Formula  Space group  Case  Theory  Result
rhombohedral Sb2Te3  -  +3.6% shear, axes [11-20] and [0001]  MACE-MPA-0+D3(BJ) (machine-learned potential)  minimum optical phonon frequency ω_min at the Γ point (imaginary modes negative) 51.91 1/cm
Zr2SiGeO8  #119  (110) in-plane biaxial strain of -1%  PBEsol  low-frequency dielectric constant 13.8
Ni2TiLa  #38  constrained to the LaScNi2 lattice  GAM  calculated band gap E_g 0.00 eV
PdCl4  #109  -  PBEsol  ΔE_f -0.33 eV per atom